[r²SCAN] titanium substituted for tungsten at the (103)[010] symmetrical tilt grain boundary in C11b-structured WSi2, one solute atom per 1.00 nm² (remark: not checked against measurements): lowest segregation energy, referenced to a substitutional site in bulk WSi2 (negative values favour segregation) = -0.37 eV